Calculated properties

1. Ca3SbH(BH4)2 (Pmn2_1), no spin: r2SCAN ρ_calc 2.25 g/cm3, atomisation energy per atom 3.36 eV/atom
2. K2CuSbCl6 (Fm-3m): r²SCAN+rVV10 ρ_calc 3.01 g/cm3, decomposition energy (negative if stable) 56 meV/atom, atomisation energy per atom 3.12 eV/atom
3. KAu3S2 (P-3m1): r²SCAN+rVV10 ρ_calc 7.55 g/cm3, decomposition energy (negative if stable) 27 meV/atom, atomisation energy per atom 3.52 eV/atom
4. ZrNiP (P6_3/mmc): r2SCAN ρ_calc 6.80 g/cm3, decomposition energy (negative if stable) -46 meV/atom, atomisation energy per atom 5.83 eV/atom, DOS(EF) 0.56 per eV per atom
5. Cs2ZrF6 (P-3m1): r2SCAN ρ_calc 4.43 g/cm3, decomposition energy (negative if stable) -36 meV/atom, atomisation energy per atom 5.06 eV/atom
6. NiBe4Ge (F-43m): r2SCAN ρ_calc 4.96 g/cm3, decomposition energy (negative if stable) 230 meV/atom, atomisation energy per atom 3.95 eV/atom, DOS(EF) 0.40 per eV per atom
7. Sr7W4O19 (C2/c): r2SCAN ρ_calc 6.88 g/cm3, decomposition energy (negative if stable) 3 meV/atom, atomisation energy per atom 6.23 eV/atom
8. Pb2CdWO6 (R3): r2SCAN ρ_calc 9.45 g/cm3, decomposition energy (negative if stable) 11 meV/atom, atomisation energy per atom 4.91 eV/atom